Calculated properties

AgAuSn in F-43m, no. 216 by DFT-HSE06 → density of states within about 0.2 eV of the Fermi energy 0.329 states/eV per atom, mean magnitude of the group velocity on the Fermi surface 12.68 10⁵ m/s, Voigt–Reuss–Hill shear modulus 7.79 GPa, VRH-averaged elastic modulus E 22.63 GPa, single-crystal elastic constant C11 84.42 GPa, single-crystal elastic constant C12 74.61 GPa
C2LaNY2 in P-3m1, no. 164 by DFT-PBEsol → density of states within about 0.2 eV of the Fermi energy 1.099 states/eV per atom
CuPtSr in P-6m2, no. 187 by WC → density of states within about 0.2 eV of the Fermi energy 0.387 states/eV per atom, mean magnitude of the group velocity on the Fermi surface 6.540 10⁵ m/s
Si4CGe3 in Amm2, at 3 GPa by AM05 → density of states within about 0.2 eV of the Fermi energy 0.078 states/eV per atom
HfMo3NbTa in Cmm2, no. 35, constrained to the TiTaNbMo3 lattice by DFT-HSE06 → density of states within about 0.2 eV of the Fermi energy 0.690 states/eV per atom
CsCl-type ruthenium monoaluminide, (110) biaxial strain, ε = +1% by rSCAN → density of states within about 0.2 eV of the Fermi energy 0.778 states/eV per atom, mean magnitude of the group velocity on the Fermi surface 5.670 10⁵ m/s
CrIr3 in Pm-3m, no. 221, (110) biaxial strain, ε = +1.5% by LAK → density of states within about 0.2 eV of the Fermi energy 0.657 states/eV per atom, mean magnitude of the group velocity on the Fermi surface 5.887 10⁵ m/s, spin polarization near the Fermi level 42.78 %, maximum spin magnetic moment on a single atom 2.715 μB
BaInPdZn2 in I4mm, no. 107 by r2SCAN+SOC → density of states within about 0.2 eV of the Fermi energy 0.532 states/eV per atom
RhAl3 in P4/nmm by r2SCAN-L → density of states within about 0.2 eV of the Fermi energy 0.430 states/eV per atom
CrCuTe4 in P2/m, no. 10, (100) biaxial strain, ε = -3% by DFT-HSE06 → density of states within about 0.2 eV of the Fermi energy 0.212 states/eV per atom, spin polarization near the Fermi level 5.98 %, maximum spin magnetic moment on a single atom 3.308 μB, energy difference ΔE with respect to the unstrained lattice 13.76 meV atom⁻¹, half-trace of the in-plane stress tensor (compression negative) -2.811 GPa
BiCu3S4 in I-42m, no. 121, constrained to the Cu3SbS4 lattice by r2SCAN+SOC → density of states within about 0.2 eV of the Fermi energy 0.541 states/eV per atom
tantalum(II) oxide in P4/nmm, no. 129, uniaxial [001] strain of +2.4% by optPBE-vdW → density of states within about 0.2 eV of the Fermi energy 0.680 states/eV per atom, mean magnitude of the group velocity on the Fermi surface 3.756 10⁵ m/s
Ge2Pd3 in P-3m1, no. 164 by optB88-vdW → density of states within about 0.2 eV of the Fermi energy 0.599 states/eV per atom
Ag2NSr4 in I4/mmm, no. 139 by DFT-PBEsol → density of states within about 0.2 eV of the Fermi energy 0.495 states/eV per atom, Voigt–Reuss–Hill shear modulus 15.28 GPa, VRH-averaged elastic modulus E 39.84 GPa, single-crystal elastic constant C11 68.38 GPa, single-crystal elastic constant C12 12.23 GPa, single-crystal elastic constant C13 21.75 GPa
BaRhZn2 in R3m by SCAN → density of states within about 0.2 eV of the Fermi energy 0.477 states/eV per atom, mean magnitude of the group velocity on the Fermi surface 4.335 10⁵ m/s
TaNbCo6 in Fm-3m by vdW-DF3-opt2 → density of states within about 0.2 eV of the Fermi energy 0.917 states/eV per atom